ordered Sn₀.₅Ge₀.₅S, nanosheet, constrained to the SnGeSe₂ lattice by rev-vdW-DF2 => ionization potential 5.49 eV
Bi₂Te₂Se, nanosheet, ε_biax = -0.8% in plane by DFT-PBEsol (remark: doubtful: the k-points may have missed a band edge, or a crossing of bands) => ionization potential 5.34 eV
CdI₂, nanosheet, ε_biax = +2% in plane by HSE06@PBE => ionization potential 7.07 eV
ordered W₀.₅Mo₀.₅S₂, nanosheet, uniaxially strained by +1% along a shortest lattice vector by AM05 => ionization potential 5.77 eV
CdSn₃O₄, nanosheet by LAK (remark: doubtful) => ionization potential 5.41 eV
In₅GaSe₆, nanosheet by DFT-r2SCAN (remark: doubtful) => ionization potential 6.18 eV
AlAs, nanosheet by DFT (LDA) => ionization potential 5.42 eV
GeBiInTe₄, nanosheet by DFT-PBE (remark: doubtful) => ionization potential 4.94 eV
Bi₃SbTe₆, nanosheet, ε_biax = -3% in plane by PBE+D3(BJ) (remark: doubtful) => ionization potential 4.09 eV
GeBi2Te4, sheet, +1% biaxial strain in its plane by DFT-PBE (remark: doubtful) => ionization potential 4.68 eV
InSe, nanosheet by DFT-r2SCAN => ionization potential 6.23 eV
ordered Sn₀.₅Ge₀.₅Se₂, nanosheet, ε_biax = +2.4% in plane by HSEsol => ionization potential 6.54 eV
TlI, nanosheet, ε_biax = +0.5% in plane by HSE06@PBE => ionization potential 5.83 eV
ordered GaSe₀.₅S₀.₅, nanosheet, ε_biax = +0.5% in plane by DFT-PBE (remark: doubtful) => ionization potential 6.11 eV
MnBi₂S₂Te₂, nanosheet by DFT-HSE06 (remark: doubtful) => ionization potential 4.77 eV
ordered Mg₀.₅Cd₀.₅Cl₂, nanosheet, in-plane uniaxial ε = +1%, ⊥ shortest lattice translation by DFT-PBEsol => ionization potential 7.95 eV